Formula & Space group & Theory & Remark & Result & experimental value \\
\hline
tetragonal AgI$_2$In & I4/mcm & r²SCAN+rVV10 & - & average volume per atom 32.5 Å3/atom & - \\
Bi3NbMoO8Cl4 & P21/m & r²SCAN+rVV10 & - & incompressibility 50 GPa & - \\
rhombohedral BCsO$_2$(0001) surface & R$\bar{3}$c & r²SCAN+rVV10 & - & surface energy per unit area 0.32 J m⁻² & - \\
TiBeGa & P63/mmc & DFT-r2SCAN & - & average volume per atom 13.2 Å3/atom & - \\
orthorhombic O$_8$PtV$_2$Zn & Pnnm & r²SCAN+U & - & mass density 5.58 g/cm³; energy relative to the most stable decomposition products 4 meV per atom & - \\
monoclinic SnTe$_5$ & P2/m & r²SCAN+rVV10 & - & G 12 GPa; Young's modulus 33 GPa & - \\
rhombohedral Ge$_4$MgNi$_7$O$_{16}$(10$\bar{1}$1) surface & R$\bar{3}$m & DFT-r2SCAN & may be polar & surface energy per unit area 1.85 J m⁻² & - \\
monoclinic N$_2$O$_3$Zr$_8$(310) surface & C2/m & DFT-r2SCAN & - & E$_{vac}$ − E$_F$ 3.10 eV & - \\
hexagonal K$_3$O & P6$_3$/mcm & r²SCAN+D3 & - & mass density 1.23 g/cm³; energy relative to the most stable decomposition products 61 meV per atom; DOS at the Fermi level 0.38 per eV per atom & - \\
Cs3PbCl7 & P4/mbm & r²SCAN+rVV10 & - & mass density 3.80 g/cm³; energy relative to the most stable decomposition products 45 meV per atom; atomization energy per atom 3.09 eV/atom & - \\
BC8 Sn & - & r²SCAN+rVV10 & - & incompressibility 44 GPa & Sn (I41/amd): bulk modulus = 58.2 GPa (cast) \\
tetragonal Be$_2$CaN$_2$ & I4/mcm & DFT-HSE06 & - & calculated VBM–CBM gap 2.78 eV & - \\
triclinic Ge$_6$In$_{14}$PtS$_{28}$(010) surface & P$\bar{1}$ & DFT-r2SCAN & - & ionization energy 5.32 eV & - \\
tetragonal Nb$_8$PdSb$_4$Si$_2$ & I$\bar{4}$2m & DFT-r2SCAN & - & magnetic moment per atom 0.00 μB per atom & - \\
A-site-ordered perovskite Cu$_3$NdO$_{12}$Ru$_4$ & - & DFT-r2SCAN & 4f moments left out & maximum on-site magnetic moment 0.83 μ_B; magnetic polarization J 0.23 T; absolute value of the spin polarization at E$_F$ 100 % & - \\
rhombohedral ClO$_9$Pb$_2$Sb$_3$ & R$\bar{3}$ & HSE06+D3 & - & calculated smallest valence-to-conduction band separation at the same k-point 3.99 eV; calculated band gap in the presence of spin-orbit coupling 3.43 eV; mass density 6.52 g/cm³; energy relative to the most stable decomposition products 21 meV per atom & - \\